First-principles data

When RuO4 adsorbed on a full inhibitor layer of 1,2,4-triazole (bound by triazole → C2H2N3* + ½ H2; 5.4 per nm²) on Cu(111) (clean surface) (at a gas pressure of 10 Pa, in a 1.48 nm² simulation cell) is calculated with transition-state theory on rev-vdW-DF2//r2SCAN+rVV10 (remark: not checked against measurements; it binds more strongly between the inhibitors; with estimated vibrations), the log10 θeq of the intact molecule at 250 °C, neglecting reactions is -8.3. We ran r2SCAN+rVV10 on one CH4 molecule in a-C:H with a hydrogen content of 36 at.% (simulation cell C96H54) (at one cell's bottleneck, in a ring of 28 C atoms, centred 1.35 Å from the nearest atom of the undisturbed glass, closest contact H to H 1.75 Å, at the transition state) (remark: the glass is a bond-switching model) and found that its Bader charge q_mol of the molecule is 0.01 e, its maximum intramolecular bond distance is 1.087 Å, its largest single-atom displacement of the glass network is 1.02 Å and its ΔE_strain of the amorphous host is 1.19 eV. We ran r2SCAN meta-GGA on substitutional N at the O site in a-InGaZnO with In:Ga:Zn = 1:4:1 (O site, originally CN = 3 with r(O–Ga) = 1.88, 1.89, 2.00 Å) (remark: a learned potential made the glass; not checked against measurements, and a related check on crystals missed; one site in one model; may include the glass's own relaxation; includes a lasting rearrangement of the glass) and found that its (+1/−1) level relative to the valence band maximum is 0.63 eV. When the gas-phase reaction Ta(O)Et3 → Ta(O)HEt2 + C2H4 is calculated with r2SCAN-D4//ωB97M-V (remark: not checked against measurements; the saddle lies below the separated products), the enthalpy of activation at 298 K (one step) is 119.0 kJ/mol. We ran r2SCAN ΔSCF on r2SCAN+rVV10 geometries on a C atom (bonded to 3 H and C; 2.5 Å above the adsorbate-free surface's top heavy atom) of intact adsorbed acetone on bare C54-phase TiSi2(001) (adsorbed at an areal density of 0.64/nm²) (remark: not checked against measurements; the thin slab distorts; the surface is metastable, as it has a lower form) and found that its core-level C 1s binding-energy shift (relative to C bonded to 3 H and C in gaseous acetone, after adding the adsorbate-free surface's work function) is -2.09 eV, its initial-state part of the C 1s shift (relative to C bonded to 3 H and C in gaseous acetone, after adding the adsorbate-free surface's work function) is 0.57 eV and its final-state (screening) part of the C 1s shift (relative to C bonded to 3 H and C in gaseous acetone, after adding the adsorbate-free surface's work function) is -2.66 eV. When a free-standing [110] nanowire (d = 0.63 nm) of cubic Rh (space group #225) (periodic cell containing 6 atoms) is calculated with r2SCAN meta-GGA (remark: this method missed its lab check on elements' work functions; magnetic here, unlike the bulk, perhaps spuriously), the work function Φ is 4.56 eV. When the dipolar dissociation (DD) channel e⁻ + VOF3 → F⁻ + [VOF2]⁺ + e⁻ (gas phase) is calculated with r2SCAN-D4//ωB97X-D3(BJ) (remark: not checked against measurements), the thermochemical threshold at 0 K is 12.09 eV. When a C atom (in C6H17HfN2O; bonded to 3 H and N; one of 2 alike) of the adsorbed product of the step O-Hf(NEtMe)3* + H2O → O-Hf(NEtMe)2(OH)* + HNEtMe (earlier: Hf(NEtMe)4 binds at O-H and loses NEtMe as HNEtMe) on hydroxylated α-Al2O3(0001), with 15.3 bridging OH per nm² (coverage 0.73 per nm²) is calculated with PBEsol ΔSCF on r2SCAN+rVV10 geometries (remark: not checked against measurements; the product may have lower forms), the C 1s BE shift with respect to C attached to 3 H and one N in gas-phase tetrakis(ethylmethylamino)hafnium is -1.25 eV.